Computed values

Ca2 Fe1 O6 Zr1 (space group No. 225), in the Ba2ZrFeO6 lattice / r2SCAN / lowest optical phonon at the zone centre (negative if imaginary) -176.2 cm⁻¹
S1 Sc1 Se1 Tl1 (space group No. 187) / r2SCAN / lowest optical phonon at the zone centre (negative if imaginary) 33.32 cm⁻¹ / mean electronic relative permittivity 8.395 / long-wavelength refractive index (mean over directions) 2.897
Al7PAs5Sb (space group R3m) / PET-OMat-S (machine-learned potential) / lowest optical phonon at the zone centre (negative if imaginary) 36.33 cm⁻¹ / mean lattice thermal conductivity at 300 K 27.86 W/(m K) / lattice thermal conductivity across the c axis at 300 K 33.49 W/(m K) / lattice thermal conductivity along the c axis at 300 K 16.60 W/(m K) / mean lattice thermal conductivity at 300 K with a single isotope of each element 28.00 W/(m K)
Mg1 Se3 Te1 Zn3 (space group No. 156), +1% biaxial strain parallel to (11-20) / PET-OMAD-S (machine-learned potential) / lowest optical phonon at the zone centre (negative if imaginary) 36.56 cm⁻¹